Crystal, Space group, Case, Functional, Computed highest occupied to lowest unoccupied eigenvalue gap [eV]
γ-magnesium orthogermanate, -, "Fe incorporated on the Mg sublattice (Fe_Mg), 1/16 substitution", rSCAN, 1.022
Bi₂Te, P-3m1, -, HSE06+D3(BJ), 0.000
In5Al3Sb8, Cm, "neutral Sb interstitial, 48-atom cell", SCAN+rVV10, 0.000
TiPt₃SSe₇, Cm, -, r2SCAN+D3(BJ), 0.033